{"formula": "LaAgSi", "sg": "I41md", "case": "+2.4% biaxial strain in the (001) plane", "xc": "DFT (r2SCAN)", "(001) out-of-plane strain [%]": -2.071}
{"formula": "CdHg2ZnTe4", "sg": "R3m", "xc": "vdW-DF3-opt1", "theoretical E_gap [eV]": 0.00}
{"formula": "PbSnSSe", "sg": "R3m", "case": "at 1.5 GPa", "xc": "PET-OMAD-S (machine-learned potential)", "remark": "without LO-TO splitting", "highest phonon wavenumber at q = 0 (without LO–TO splitting) [cm^-1]": 220}
{"formula": "In5NP2As2", "sg": "R3m", "case": "-2.4% biaxial strain in the (0001) plane", "xc": "DFT (r2SCAN)", "lattice parameter along the a axis [Å]": 4.012, "unit-cell parameter c [Å]": 51.30, "crystallographic density Dx [g/cm^3]": 5.572, "mean nearest-neighbour distance [Å]": 2.439, "smallest first-neighbour distance of arsenic [Å]": 2.557, "maximum first-shell As–neighbour separation r_max [Å]": 2.620}
{"formula": "Mg2CdZn2Se5", "sg": "R3m", "xc": "PET-OMat-S (machine-learned potential)", "volume [Å³/atom]": 26.2}
{"formula": "VSe2", "sg": "P42/mnm", "xc": "DFT-PBEsol", "volume [Å³/atom]": 19.5}
{"formula": "NiIr3", "sg": "Pm-3m", "xc": "hybrid DFT (HSE06)", "remark": "doubtful", "lowest ω_opt(Γ) (< 0 if imaginary) [cm^-1]": 127.3}
{"formula": "In2Ga2S3Se", "sg": "Cm", "case": "+2% biaxial strain in the (100) plane", "xc": "SevenNet-0+D3(BJ) (machine-learned potential)", "volume [Å³/atom]": 25.5}